Simulation summary

PET-OMat-S (machine-learned potential) predicts that the (11-20) surface plane of VLa2MgO6 (No. 148) (film thickness 5.5 Å) has a surface energy of 0.83 J m-2.
MACE-MPA-0 (machine-learned potential) predicts that Rh3PdLa4 (No. 8) has a bulk modulus of 70 GPa.
HISS gives the Cl_B defect (site 2 of 2) in beta-MoB2 (on 1 of 16 sublattice sites) a N(E) within ~0.4 eV of EF of 0.196 states/eV per atom.
DFT (PBEsol) gives the Se_O defect (site 2 of 2) in BiPO4 (No. 63) (dopant: Se, 12.5%) a theoretical largest Eg near the Fermi energy of 2.637 eV and a theoretical HOMO-LUMO gap of 2.637 eV. Experimentally, undoped BiPO4 (phase not stated) has a band gap of 3.85 eV.
SevenNet-l3i5 (machine-learned potential) gives AuTa5 (No. 65) a ΔEf of 0.01 eV/atom.
r2SCAN meta-GGA predicts that the Ga_Si defect (6-fold site) in Ni12Hf2Si7 (No. 147) (on 1 of 14 sublattice sites) has a cell length a of 9.182 angstrom, a lattice constant c of 3.505 angstrom, a ⟨d⟩ from the doped site to its 6 NNs of 2.355 angstrom and a lattice volume change on a per-atom basis of 0.519 %.
HISS gives the neutral V_Al defect (site 2 of 2) in Al2Ga4PAs5 (No. 146) (48-atom supercell) (remark: doubtful) a net spin magnetic moment per cell of 3 μB.
optB88-vdW gives the Pt_Ir defect (next to 6 Ir, 4 Mg and 4 Zr) in Ir3Zr2Mg (No. 123) (on 1 of 12 sublattice sites) (remark: doubtful: it includes the strain energy of another functional's geometry) a substitution energy E_sub of -0.28 eV.